With DFT (r2SCAN), we obtain for Li4 Mo3 O11 [C2, No. 5] (spin-restricted) a density ρ of 3.00 g/cm³ and an energy of cohesion of 5.25 eV atom⁻¹.
With DFT (r2SCAN), we obtain for Ge2 O7 Pd1 Sr2 [C2/c, No. 15] a density ρ of 5.17 g/cm³, a ΔE vs. competing phases of 152 meV/atom and an energy of cohesion of 4.99 eV atom⁻¹.
Experiment gives Gd2Fe17 (R-3m) a density of 8.024 g/cm³ (Th2Zn17 type, X-ray density). With DFT (r2SCAN), we obtain for rhombohedral Gd2Fe17 [R-3m, No. 166] a density ρ of 7.98 g/cm³, a ΔE vs. competing phases of 2 meV/atom, an energy of cohesion of 4.60 eV atom⁻¹ and a DOS at E_F of 0.47 per eV per atom.
Calculations on Cu2 F15 Pb2 [P321, No. 150] with DFT (r2SCAN) yield a density ρ of 5.42 g/cm³, an energy of cohesion of 3.08 eV atom⁻¹ and a DOS at E_F of 0.45 per eV per atom.
Calculations on In4 Pt2 Th5 [Pbam, No. 55] with DFT-PBEsol yield a density ρ of 11.79 g/cm³ and a DOS at E_F of 0.73 per eV per atom.
With DFT-PBE, we obtain for chalcopyrite lithium aluminum telluride a density ρ of 3.92 g/cm³, a ΔE vs. competing phases of -43 meV/atom and an energy of cohesion of 3.19 eV atom⁻¹.
With DFT (r2SCAN), we obtain for RbCa2Tl [Fm-3m] a density ρ of 4.47 g/cm³, a ΔE vs. competing phases of 229 meV/atom, an energy of cohesion of 1.85 eV atom⁻¹ and a DOS at E_F of 0.03 per eV per atom.
Calculations on Ti7Rh9 [Pm-3m] with DFT-PBE yield a density ρ of 8.78 g/cm³, a ΔE vs. competing phases of 88 meV/atom, an energy of cohesion of 6.20 eV atom⁻¹ and a DOS at E_F of 1.05 per eV per atom.
Calculations on Cl2 Co1 I2 Li2 [Cmmm, No. 65] with r²SCAN+rVV10 yield a density ρ of 3.99 g/cm³, a ΔE vs. competing phases of 87 meV/atom and an energy of cohesion of 3.20 eV atom⁻¹.
Calculations on Fe1 O4 Os1 [P2/c, No. 13] with r²SCAN+U yield a density ρ of 8.16 g/cm³ and a ΔE vs. competing phases of 12 meV/atom.
With DFT-PBE, we obtain for As6 Ir3 Lu4 Ru4 [I4/mmm, No. 139] a density ρ of 12.33 g/cm³, a ΔE vs. competing phases of 21 meV/atom, an energy of cohesion of 5.67 eV atom⁻¹ and a DOS at E_F of 0.58 per eV per atom.
With r²SCAN+rVV10, we obtain for Na2(N3)I [P21/c] a density ρ of 2.96 g/cm³, a ΔE vs. competing phases of 28 meV/atom and an energy of cohesion of 3.60 eV atom⁻¹.